Task: estimate the PET-OMat-S (machine-learned potential) result for WMo (space group Cmmm, orthorhombic) (under biaxial strain of +2% in the (010) plane).
Answer: energy relative to the unstrained cell 17.37 meV/atom and mean in-plane stress, positive in tension 8.395 GPa

Task: estimate the GGA-PBE result for CoMn (space group P-6m2, hexagonal) (remark: doubtful).
Answer: density of states within about 0.2 eV of the Fermi level 1.384 states/eV per atom and mean Fermi velocity 3.012 10⁵ m/s